First-principles data

## pair of neutral H and V atoms in vacuum, lowest state found, referenced to the free atoms
scalar-relativistic LDA results
remark: not checked against measurements
interaction energy (0.25 Å apart): 379.3 eV
interaction energy (0.3 Å apart): 257.7 eV
interaction energy (0.35 Å apart): 178.7 eV
interaction energy (0.4 Å apart): 126.1 eV
interaction energy (0.45 Å apart): 90.51 eV
interaction energy (0.5 Å apart): 66.08 eV

## low-density amorphous InGaZnO₄ (4.75 g/cm³), Zn atom (bonded to 4 O; 3.98 Å from the defect) at an O vacancy (charge 0; the missing O was bonded to 1 In, 1 Ga and 1 Zn; nearest metals In at 1.6 Å, Ga at 1.7 Å, Zn at 1.8 Å, In at 3.7 Å and Zn at 4.0 Å)
LAK on r²SCAN geometries results
remark: such values missed their lab check; a learned potential made the glass
quadrupole coupling C_Q of ⁶⁷Zn: 15.7 MHz

## polar orthorhombic (Pca21) HfO₂ with Be on 3.12% of the cation sites and compensating vacancies on 1.56% of the O sites, (001) epitaxial film, -2% biaxial strain, alloy modeled by one Hf₃₁BeO₆₃ SQS
r²SCAN+rVV10 results
effective coordination number of Be: 3.0
mean bond length of Be: 1.563 Å
effective coordination number of Hf: 6.7
mean bond length of Hf: 2.111 Å
effective coordination number of O: 3.3
mean bond length of O: 2.085 Å

## H-covered Si(001)-2×1, with its top two layers of Ge, reaction H* + H* → H2(g) (recombinative desorption) at the two atoms of one dimer (Ge-H and Ge-H), 2.36 nm² slab cell
rev-vdW-DF2//r²SCAN+rVV10 results
remark: r2SCAN+rVV10 missed its lab check on barriers; a higher saddle may lie on the way; a lower path may exist; other bonds change too; the surface rearranged as it relaxed
activation barrier: 2.00 eV
reverse barrier (from the adsorbed products): 1.06 eV

## neutral loss of NH₂ on electron ionization of gaseous Y(NH₂)₃ (products: Y(NH₂)₂⁺ + NH₂ + 2 e⁻)
r²SCAN-D4//ωB97X-D3(BJ) results
remark: not checked against measurements
thermochemical threshold energy at 0 K: 9.39 eV

## β-Ga₂O₃, C substitutional on O, O site, CN = 3 (Ga), d_avg = 1.87 Å, M = 0 μB (q = +2), 1 μB (q = +1), metastable at q = +2
DD-r²SCAN results
remark: one charge is never the lowest (negative U); a lower electronic state was found; such barriers missed their lab check, and real ones can be far lower
classical capture barrier from the configuration-coordinate curves (electron capture at charge +2): 0.56 eV
Marcus capture barrier (electron capture at charge +2): 0.57 eV

## Ir (Fm3̄m, No. 225), stretched along [100], otherwise unconstrained
RPBE results
remark: past the first instability in r2SCAN
true tensile stress (at 27.5% tensile strain): 44.9 GPa
true tensile stress (at 30% tensile strain): 44.2 GPa

## pair of neutral F and Mn atoms in vacuum, lowest state found, referenced to the free atoms
scalar-relativistic LDA results
remark: not checked against measurements
interaction energy (0.125 Å apart): 10949.6 eV
interaction energy (0.15 Å apart): 7937.0 eV
interaction energy (0.2 Å apart): 4516.4 eV
interaction energy (0.25 Å apart): 2797.0 eV
interaction energy (0.3 Å apart): 1860.4 eV
interaction energy (0.35 Å apart): 1302.6 eV

## SiOCH, modeled as methylated amorphous SiO₂ with 2.8 Si-CH₃ and 1.4 OH per nm², reaction Ru(PhEt)(Et-chd) → Ru(PhEt)* + Et-chd (Ru(PhEt)(Et-chd) = (1-ethyl-1,4-cyclohexadiene)(ethylbenzene)ruthenium) at a full inhibitor layer of bis(dimethylamino)dimethylsilane (bound by SiMe2(NMe2)2 + H* → SiC4H12N* + C2H7N; 0.7 per nm²), 1.45 nm² periodic slab, gas held at 10 Pa
transition-state theory on rev-vdW-DF2//r²SCAN+rVV10 results
remark: not checked against measurements; a spectator ligand has slipped on or left its metal; no saddle was found; one patch of a glass that a learned potential made; the products lie above the transition state; the slab may have a lower form; with estimated vibrations
log10 of the net rate per site in s⁻¹, ignoring competing reactions (150 °C): -39.4
log10 of the net rate per site in s⁻¹, ignoring competing reactions (250 °C): -31.9
log10 of the net rate per site in s⁻¹, ignoring competing reactions (350 °C): -26.7

## Hf₂Si₂O₅N₂ glass, reaction Si-N + NH3 → Si-NH2 + H-N of one molecule with one Si-N bond, avg. over 3 typical bond sites
rev-vdW-DF2 on r²SCAN+rVV10 geometries results
remark: barely checked against measurements; a learned potential made the glass; probably about 0.2 eV too low, to judge by coupled cluster on molecules; the search is unsure in glasses with a metal; at some sites the attacked bond doesn't fully break; at some sites a higher saddle may lie on the way
transition-state energy (relative to the free gas and the empty glass): 2.10 eV

## peroxide-type STH defect (q = +2) in a-InGaZnO (In/Ga/Zn = 4/2/3), averaged over sites at the valence band maximum
DD-PBE0 results
remark: a learned potential made the glass; not checked against measurements, and a related check on crystals missed
transition level below conduction band (+2/0): 1.81 eV
transition level above valence band (+2/0): 1.24 eV

## migration of the aluminum self-interstitial along the Σ3 (111) symmetric grain boundary ([11̄0] tilt axis) in CsCl-type RuAl
DFT (r2SCAN) results
remark: not checked against measurements; the defect's lowest form includes an antisite, and might come apart
segregation energy from the same defect in bulk RuAl (negative if bound): -3.91 eV